Computed values

| compound | case | theory | remark | bond dissociation energy at 0 K [eV] |
|---|---|---|---|---|
| removal of one chlorine atom from an isolated MoO2Cl2(AsH3) molecule to leave MoO2Cl(AsH3) | - | PBE0-D3(BJ)//ωB97X-D3(BJ) | not checked against measurements | 3.38 |
| the gas-phase dissociation In(AsH3) → In + AsH3 | - | B2GP-PLYP-D3(BJ)//ωB97X-D3(BJ) | not checked against measurements | 0.11 |
| gas-phase dissociation Ti(NH2)3(NMe2) → Ti(NH2)2(NMe2) + NH2 | - | B2GP-PLYP-D3(BJ)//ωB97X-D3(BJ) | not checked against measurements | 3.81 |
| removal of one chlorine atom from an isolated TaCl4(OSiH3) molecule to leave TaCl3(OSiH3) | - | ωB97M-V//ωB97X-D3(BJ) | not checked against measurements | 3.78 |
| gas-phase dissociation TiCl3(NEtMe) → TiCl2(NEtMe) + Cl | - | B2GP-PLYP-D3(BJ)//ωB97X-D3(BJ) | not checked against measurements | 4.36 |
| gas-phase dissociation GaMe(NH2)2 → Ga(NH2)2 + CH3 | - | r2SCAN-D4//ωB97X-D3(BJ) | not checked against measurements | 3.08 |
| gas-phase dissociation Si(allyl)H3 → Si(allyl)H2 + H | - | ωB97M-V//ωB97X-D3(BJ) | not checked against measurements | 3.92 |
| the gas-phase dissociation TiCp(OMe)3 → TiCp(OMe)2 + OCH3 | - | r2SCAN-D4//ωB97X-D3(BJ) | not checked against measurements | 3.63 |
| gas-phase dissociation CH2OMe → OCH3 + CH2 | parent molecule: methoxymethyl radical | ωB97M-V//ωB97X-D3(BJ) | not checked against measurements | 4.15 |
| removal of one fluorine atom from an isolated MgF2 molecule to leave MgF | - | ωB97M-V//ωB97X-D3(BJ) | not checked against measurements | 6.00 |
| the gas-phase dissociation MoO2(OEt) → MoO2 + OEt | - | B2GP-PLYP-D3(BJ)//ωB97X-D3(BJ) | not checked against measurements; a structure keeps a stray imaginary mode | 4.58 |
| RuI(CO)4 → RuI(CO)3 + CO (gas phase) | - | PBE0-D3(BJ)//ωB97X-D3(BJ) | not checked against measurements | 1.25 |
| gas-phase dissociation HfCl(OMe) → Hf(OMe) + Cl | - | PBE0-D3(BJ)//ωB97X-D3(BJ) | not checked against measurements; the spin-orbit correction may lower a closed shell slightly too much | 5.12 |
| gas-phase dissociation PhSH → C6H5S (SMILES [S]c1ccccc1) + H | parent molecule: benzenethiol | CCSD(T)//ωB97X-D3(BJ) | not checked against measurements | 3.42 |
| removal of one fluorine atom from an isolated CHFBr molecule to leave CHBr | - | ωB97M-V//ωB97X-D3(BJ) | not checked against measurements; a ground state's spin is unsure | 4.82 |
| GeH(NH2)3 → GeH(NH2)2 + NH2 (gas phase) | - | B2GP-PLYP-D3(BJ)//ωB97X-D3(BJ) | not checked against measurements | 3.71 |